First-principles data

We ran r²SCAN+rVV10 on Ag2MgSiSe4 (Pmn21) and found that its bulk modulus K is 51 GPa.
When Ag2Pd5Sb (I4/mmm) is calculated with r²SCAN, the bulk modulus K is 149 GPa.
When Sc35IrSb18P18 (P3m1) is calculated with r²SCAN, the bulk modulus K is 87 GPa.
When BiMnO(AsO4) (P-1) is calculated with r²SCAN+U, the bulk modulus K is 61 GPa.
We ran r²SCAN on Cu3IrY4 (Pmm2) and found that its bulk modulus K is 80 GPa.
We ran r²SCAN on AlSr3Sb3 (Cmce) and found that its bulk modulus K is 37 GPa. Experiment gives it a bulk modulus of 34.2 GPa (speed of sound).
We ran r²SCAN+rVV10 on Sn2Tl2S5 (C2/c) and found that its bulk modulus K is 35 GPa.
We ran r²SCAN+rVV10 on CdBe2Te3 (Cc) and found that its bulk modulus K is 53 GPa.
When Ru3Hf3SiP2 (P-62m) is calculated with r²SCAN, the bulk modulus K is 230 GPa.
When V2MgO5 (Cmcm) is calculated with r²SCAN+U, the bulk modulus K is 111 GPa.
We ran r²SCAN on wurtzite-derived BeSiN2 and found that its bulk modulus K is 236 GPa.
When AlPdZr (Amm2) is calculated with r²SCAN, the bulk modulus K is 144 GPa.
We ran r²SCAN on Pd7Te3 (C2/m) and found that its bulk modulus K is 108 GPa.
We ran r²SCAN on HfSbH (P-6m2) and found that its bulk modulus K is 118 GPa.
We ran r²SCAN on DyCu3Mn4O12 (Im-3) and found that its bulk modulus K is 232 GPa.
We ran r²SCAN on Gd3Sc2Al3O12 (Ia-3d) and found that its bulk modulus K is 169 GPa. In the lab, Gd3Sc2Al3O12 (Ia-3d) shows a bulk modulus of 191.6 GPa (garnet).
When Y3C (Immm) is calculated with r²SCAN, the bulk modulus K is 57 GPa.
We ran r²SCAN on Ir2OsHf2Ca (P-3m1) and found that its bulk modulus K is 176 GPa.
When Ni4Th3Si4 (Immm) is calculated with r²SCAN, the bulk modulus K is 140 GPa.
We ran GGA-PBEsol on Sc5SeS4 (R-3m) and found that its bulk modulus K is 106 GPa.
When TiZr2O6 (P21/c) is calculated with r²SCAN, the bulk modulus K is 138 GPa.
When SrS3 (P-421m) is calculated with r²SCAN, the bulk modulus K is 43 GPa.
When CoFe6 (R-3m) is calculated with r²SCAN, the bulk modulus K is 187 GPa.
We ran r²SCAN+rVV10 on Ni4HfLi (F-43m) and found that its bulk modulus K is 173 GPa.